Simulation summary

Task: estimate the DFT (r2SCAN) result for Ag<sub>4</sub>Pd<sub>3</sub>La<sub>2</sub> in Cmcm, #63 (NM calculation).
Answer: volumetric mass density 9.50 g/cm³, cohesive energy per atom 4.01 eV atom⁻¹ and DOS at the Fermi level 0.519 per eV per atom

Q: What does r2SCAN+rVV10 give for CsBaBi in Pnma?
A: The volumetric mass density is 5.38 g/cm³, the formation energy ΔE<sub>cp</sub> relative to the most competing phases is -40 meV atom⁻¹ and the cohesive energy per atom is 2.78 eV atom⁻¹.

Q: What does r2SCAN+rVV10 give for Cs<sub>2</sub>TeO<sub>2</sub>F<sub>4</sub> in C2/m, #12?
A: The volumetric mass density is 4.97 g/cm³, the formation energy ΔE<sub>cp</sub> relative to the most competing phases is -67 meV atom⁻¹ and the cohesive energy per atom is 3.78 eV atom⁻¹.

Q: What does DFT (r2SCAN) give for Ta<sub>31</sub>MnLi<sub>32</sub>O<sub>64</sub> in P-6m2, #187?
A: The volumetric mass density is 9.46 g/cm³, the formation energy ΔE<sub>cp</sub> relative to the most competing phases is 12 meV atom⁻¹ and the cohesive energy per atom is 6.34 eV atom⁻¹.

Task: estimate the r2SCAN+rVV10 result for ordered Ga<sub>0.2</sub>Al<sub>0.8</sub>Sb in Imm2, #44.
Answer: volumetric mass density 4.50 g/cm³, formation energy ΔE<sub>cp</sub> relative to the most competing phases 2 meV atom⁻¹ and cohesive energy per atom 3.42 eV atom⁻¹

Q: What does DFT (r2SCAN) give for SnInTe<sub>2</sub> in R-3m, #166?
A: The volumetric mass density is 6.49 g/cm³, the formation energy ΔE<sub>cp</sub> relative to the most competing phases is 63 meV atom⁻¹, the cohesive energy per atom is 2.86 eV atom⁻¹ and the DOS at the Fermi level is 0.45 per eV per atom.

Q: What does DFT (r2SCAN) give for ordered YSe<sub>0.25</sub>S<sub>0.75</sub> in P6<sub>3</sub>/mmc, #194?
A: The volumetric mass density is 5.04 g/cm³, the formation energy ΔE<sub>cp</sub> relative to the most competing phases is -2 meV atom⁻¹, the cohesive energy per atom is 5.69 eV atom⁻¹ and the DOS at the Fermi level is 0.36 per eV per atom.

Task: estimate the r2SCAN+rVV10 result for AlSiCN in P3m1.
Answer: volumetric mass density 3.26 g/cm³, formation energy ΔE<sub>cp</sub> relative to the most competing phases 40 meV atom⁻¹ and cohesive energy per atom 6.23 eV atom⁻¹

Q: What does DFT (LDA) give for MoZrSi in Pnma, #62?
A: The volumetric mass density is 7.36 g/cm³, the formation energy ΔE<sub>cp</sub> relative to the most competing phases is -55 meV atom⁻¹ and the DOS at the Fermi level is 0.47 per eV per atom.

Task: estimate the DFT (r2SCAN) result for La4Si3 in I-43d.
Answer: volumetric mass density 5.21 g/cm³, formation energy ΔE<sub>cp</sub> relative to the most competing phases -18 meV atom⁻¹, cohesive energy per atom 5.01 eV atom⁻¹ and DOS at the Fermi level 0.03 per eV per atom

Q: What does DFT (r2SCAN) give for PtAuGa2 in P-3m1?
A: The volumetric mass density is 12.32 g/cm³, the formation energy ΔE<sub>cp</sub> relative to the most competing phases is 27 meV atom⁻¹, the cohesive energy per atom is 4.15 eV atom⁻¹ and the DOS at the Fermi level is 0.34 per eV per atom.

Q: What does DFT (r2SCAN) give for RhSi<sub>15</sub>C<sub>16</sub> in Cm, #8?
A: The volumetric mass density is 3.54 g/cm³, the formation energy ΔE<sub>cp</sub> relative to the most competing phases is 161 meV atom⁻¹ and the cohesive energy per atom is 6.32 eV atom⁻¹.